Task: estimate the r2SCAN meta-GGA result for monoclinic AsPtSc₂ (space group P2₁/m, monoclinic).
Answer: energy of formation -1.3 eV per atom

Task: estimate the r2SCAN meta-GGA result for cubic CuIn₅S₈ (space group F-43m, cubic).
Answer: volume 22 Å³ per atom

Q: What does r2SCAN meta-GGA give for triclinic Cu₁₂O₁₆P₃Rh (space group P1, triclinic) (remark: the magnetic order is undecided)?
A: The largest atomic moment is 0.27 μB, the magnetisation is 0.05 T, the size of the spin polarisation at Fermi level is 14 % and the lead of parallel spins over the best other order is 0.0 meV per magnetic atom.

Q: What does r2SCAN meta-GGA give for tetragonal Al₄MnSe₈Zn (space group P-4, tetragonal)?
A: The bulk modulus is 42 GPa.

Task: estimate the r2SCAN meta-GGA result for tetragonal Cu₄Pd₁₅Sc (space group P4/mmm, tetragonal).
Answer: net moment 0.0 μB per atom

Q: What does r2SCAN meta-GGA give for tetragonal AlCdZr₂ (space group P4/mmm, tetragonal)?
A: The volume is 20 Å³ per atom.

Task: estimate the r2SCAN meta-GGA result for a neutral Al vacancy in CaAl12O19 (space group P63/mmc).
Answer: change of the net moment by a vacancy 2.78 μB

Task: estimate the r2SCAN meta-GGA result for GdCrO3 (space group Pnma).
Answer: bulk modulus 204 GPa

Task: estimate the r2SCAN meta-GGA result for cubic FePdSb₆ (space group Pn-3, cubic).
Answer: volume 25 Å³ per atom

Task: estimate the r2SCAN+rVV10 result for CsPb2I5 (space group I4/mcm).
Answer: energy of formation -1.0 eV per atom

Q: What does r2SCAN meta-GGA give for MgTi3N4 (space group Cmmm)?
A: The shear modulus is 199 GPa and the Young's modulus is 477 GPa.

Q: What does HSE06 with spin-orbit coupling where it matters, at 300 K give for orthorhombic GePtS (space group Pca2₁, orthorhombic)?
A: The density-of-states mass of the holes in HSE06 is 0.94 mₑ.